Simulation summary

Q: What does LDA give for TaWMo2(110) [P4/mmm] (film 4.5 angstroms in thickness)?
A: The electron work function is 4.38 eV.

Q: What does r2SCAN give for C_O in Sc5O2 [C2/c] (25% C substitution)?
A: The unit cell dimension a is 14.38 Å, the lattice parameter b is 5.555 Å, the length of lattice vector c is 6.187 Å, the ⟨dNN⟩ (dopant site, 6-fold coordination) is 2.275 Å and the relative change in mean atomic volume is 1.962 %.

Q: What does PBEsol give for Nb5Se4(001) [I4/m] (film 3.4 angstroms in thickness)?
A: The electron work function is 3.95 eV.

Q: What does r2SCAN give for the (10-10) surface of MnHfSb2 [P-3m1] (3.4 Å film)?
A: The DOS near EF (about ±0.2 eV) is 0.327 states/eV per atom, the spin polarisation in the vicinity of the Fermi level is 50.47 % and the maximum atom-resolved spin moment is 3.847 μB.